| Crystal | Theory | Remark | Enthalpy of activation at 298 K (one step) [kJ mol⁻¹] |
|---|---|---|---|
| gas-phase reaction Bi(NEtMe)3 → Bi(NHMe)(NEtMe)2 + C2H4 | CCSD(T)//PBE0-D3(BJ) | not checked against measurements | 250.0 |